First-principles data

With PBEsol, we obtain for AlLiBa₂O₄ in P4/mmm (remark: doubtful) a reciprocal of the direction-averaged inverse hole effective mass of 1.894 mₑ.

Calculations on CsSbP₂O₈ in P3̄ with r²SCAN yield a reciprocal of the direction-averaged inverse hole effective mass of 2.423 mₑ.

With PBEsol, we obtain for Zn₃Cd₅SSe₇ in R3m a reciprocal of the direction-averaged inverse hole effective mass of 0.223 mₑ.

With PBE, we obtain for ZnMg₆S₇ in R3̄m a reciprocal of the direction-averaged inverse hole effective mass of 0.966 mₑ.

With PBE, we obtain for ZnSnCs₂Br₆ in I4/m (remark: doubtful) a reciprocal of the direction-averaged inverse hole effective mass of 0.592 mₑ.

With MS2, we obtain for LaZrNO2 in Pmma (remark: doubtful) a reciprocal of the direction-averaged inverse hole effective mass of 0.642 mₑ.

With PBE, we obtain for a free-standing 2D crystal of In₂SeS (remark: doubtful) a reciprocal of the direction-averaged inverse hole effective mass of 3.498 mₑ.

With mBJ, we obtain for TaO2F in P42/mmc (remark: doubtful) a reciprocal of the direction-averaged inverse hole effective mass of 2.485 mₑ.

Calculations on Li6PAs in P-6m2 (+3% biaxial strain in the (10-10) plane) with SCAN yield a reciprocal of the direction-averaged inverse hole effective mass of 0.508 mₑ, an energy relative to the unstrained structure of 7.938 meV/atom and an average in-plane stress (tensile positive) of 2.666 GPa.

With PBE+D3(BJ), we obtain for Re₃S₄Cl in P1̄ (+1.5% (001) biaxial strain) a reciprocal of the direction-averaged inverse hole effective mass of 0.808 mₑ, an energy relative to the unstrained structure of 3.659 meV/atom and an average in-plane stress (tensile positive) of 1.923 GPa.

With LDA+U, we obtain for NbTaCuNaO₆ in R3 (remark: doubtful) a reciprocal of the direction-averaged inverse hole effective mass of 3.602 mₑ.

Calculations on CuNa₂LiS₂ in P6̄m2 with PBEsol (remark: doubtful) yield a reciprocal of the direction-averaged inverse hole effective mass of 0.271 mₑ.

With vdW-DF, we obtain for Sn₂S₃Se in Imm2 ([100] axis strained uniaxially by -1.2%) (remark: doubtful) a reciprocal of the direction-averaged inverse hole effective mass of 0.557 mₑ.

Calculations on Al₂Ga₄P₃As₃ in P3m1 ([112̄0] axis strained uniaxially by -1%) with LDA yield a reciprocal of the direction-averaged inverse hole effective mass of 0.210 mₑ.

With PBEsol, we obtain for Mg₂SSe in P4/mmm a reciprocal of the direction-averaged inverse hole effective mass of 0.406 mₑ.

With r²SCAN, we obtain for scandium orthotantalate in Cmc2₁ (P = 15 GPa) (remark: doubtful) a reciprocal of the direction-averaged inverse hole effective mass of 1.966 mₑ.